Simulation summary

Crystal; Space group; Theory; Result
triclinic SnN2F4; P-1; r2SCAN+rVV10; "mean Bader charge (Sn) 2.81 e; mean Bader charge (N) 0.00 e; mean Bader charge (F) -0.70 e"
MgGaVO4; P41; r2SCAN+U; "mean Bader charge (Mg) 1.75 e; mean Bader charge (Ga) 1.98 e; mean Bader charge (V) 1.94 e; mean Bader charge (O) -1.42 e"
monoclinic Pt2Y5Ge5; C2/m; DFT (r2SCAN); "mean Bader charge (Y) 1.71 e; mean Bader charge (Pt) -1.57 e; mean Bader charge (Ge) -1.08 e"
Mg4PtSi2; R-3m; DFT (r2SCAN); "mean Bader charge (Mg) 1.55 e; mean Bader charge (Pt) -2.48 e; mean Bader charge (Si) -1.87 e"
Ca2Pt4Ga3Sb; P-4m2; DFT (r2SCAN); "mean Bader charge (Ca) 1.48 e; mean Bader charge (Pt) -1.23 e; mean Bader charge (Ga) 0.53 e; mean Bader charge (Sb) 0.37 e"
orthorhombic BaNa5Br7; Cmcm; r2SCAN+rVV10; "mean Bader charge (Na) 0.87 e; mean Bader charge (Ba) 1.56 e; mean Bader charge (Br) -0.85 e"
rhombohedral Ga2Co2Cr3; R3m; DFT (r2SCAN); "mean Bader charge (Cr) 0.33 e; mean Bader charge (Co) -0.45 e; mean Bader charge (Ga) -0.05 e"
AgCu2GeS4; I-42m; DFT (r2SCAN); "mean Bader charge (Ag) 0.46 e; mean Bader charge (Cu) 0.61 e; mean Bader charge (Ge) 1.36 e; mean Bader charge (S) -0.76 e"
BaAs3; C2/m; r2SCAN+rVV10; "mean Bader charge (Ba) 1.34 e; mean Bader charge (As) -0.45 e"
Ta12Sn3As; Pmmm; DFT (r2SCAN); "mean Bader charge (Ta) 0.32 e; mean Bader charge (Sn) -0.87 e; mean Bader charge (As) -1.23 e"
orthorhombic MnOSe; Pnma; r2SCAN+rVV10; "mean Bader charge (Mn) 1.53 e; mean Bader charge (O) -1.08 e; mean Bader charge (Se) -0.45 e"
hexagonal TaInS2; P6_3/mmc; r2SCAN+rVV10; "mean Bader charge (In) 0.47 e; mean Bader charge (Ta) 1.70 e; mean Bader charge (S) -1.08 e"